Simulation summary

We ran r2SCAN's bands fitted to HSE06's (with spin-orbit coupling) on Sn$_{3}$TeSe$_{2}$ [Pnma, orthorhombic] (temperature: 600, bands: hse06, carriers: electrons, doping: 19) and found that its band gap used in the calculation (HSE06 with spin-orbit coupling) is 0.74 eV.
We ran r2SCAN's bands fitted to HSE06's (with spin-orbit coupling) on HgSe$_{3}$ [C2, monoclinic] (temperature: 600, bands: hse06, carriers: electrons, doping: 19) and found that its band gap used in the calculation (HSE06 with spin-orbit coupling) is 1.71 eV.
We ran r2SCAN's bands fitted to HSE06's (with spin-orbit coupling) on PdSnS [P2$_{1}$3, cubic] (temperature: 600, bands: hse06, carriers: holes, doping: 19) and found that its band gap used in the calculation (HSE06 with spin-orbit coupling) is 0.31 eV.
We ran r2SCAN's bands fitted to HSE06's (with spin-orbit coupling) on Ba3BiN [R-3m] (temperature: 600, bands: hse06, carriers: holes, doping: 19) and found that its band gap used in the calculation (HSE06 with spin-orbit coupling) is 0.94 eV.
When orthorhombic silicon diarsenide [Pbam, orthorhombic] is calculated with r2SCAN's bands fitted to HSE06's (with spin-orbit coupling), the band gap used in the calculation (HSE06 with spin-orbit coupling) is 1.50 eV.
We ran r2SCAN's bands fitted to HSE06's (with spin-orbit coupling) on MgCdSe4 [P21/c] (temperature: 600, bands: hse06, carriers: holes, doping: 19) and found that its band gap used in the calculation (HSE06 with spin-orbit coupling) is 1.81 eV.
When Zn3TeS2 [Cc] is calculated with r2SCAN's bands fitted to HSE06's (with spin-orbit coupling), the band gap used in the calculation (HSE06 with spin-orbit coupling) is 2.47 eV.
We ran r2SCAN's bands fitted to HSE06's (with spin-orbit coupling) on Mg$_{2}$HgZnSb$_{4}$ [Pc, monoclinic] (temperature: 600, bands: hse06, carriers: electrons, doping: 19) and found that its band gap used in the calculation (HSE06 with spin-orbit coupling) is 0.63 eV.
When YGeSbTe4 [P21/m] is calculated with r2SCAN's bands fitted to HSE06's (with spin-orbit coupling), the band gap used in the calculation (HSE06 with spin-orbit coupling) is 0.82 eV.
We ran r2SCAN's bands fitted to HSE06's (with spin-orbit coupling) on Bi$_{2}$GaAsTe$_{6}$ [R-3, rhombohedral] and found that its band gap used in the calculation (HSE06 with spin-orbit coupling) is 0.17 eV.
When CsGaP$_{2}$ [Cmme, orthorhombic] is calculated with r2SCAN's bands fitted to HSE06's (with spin-orbit coupling), the band gap used in the calculation (HSE06 with spin-orbit coupling) is 1.00 eV.
We ran r2SCAN's bands fitted to HSE06's (with spin-orbit coupling) on thallium indium disulfide-III (temperature: 600, bands: hse06, carriers: electrons, doping: 19) and found that its band gap used in the calculation (HSE06 with spin-orbit coupling) is 0.82 eV.
We ran r2SCAN's bands fitted to HSE06's (with spin-orbit coupling) on Sc$_{5}$Pt$_{2}$Au$_{3}$PbSn$_{2}$Bi$_{2}$ [Imm2, orthorhombic] and found that its band gap used in the calculation (HSE06 with spin-orbit coupling) is 0.29 eV.
We ran r2SCAN's bands fitted to HSE06's (with spin-orbit coupling) on HgS [C2/c] (temperature: 900, bands: hse06, carriers: electrons, doping: 19) and found that its band gap used in the calculation (HSE06 with spin-orbit coupling) is 2.28 eV.
When LiMoO$_{2}$ [P-1, triclinic] (temperature: 900, bands: hse06, carriers: electrons, doping: 19) is calculated with r2SCAN's bands fitted to HSE06's (with spin-orbit coupling), the band gap used in the calculation (HSE06 with spin-orbit coupling) is 1.79 eV.
When Sr$_{2}$HfZrN$_{4}$ [R-3m, rhombohedral] (temperature: 300, bands: hse06, carriers: electrons, doping: 19) is calculated with r2SCAN's bands fitted to HSE06's (with spin-orbit coupling), the band gap used in the calculation (HSE06 with spin-orbit coupling) is 1.13 eV.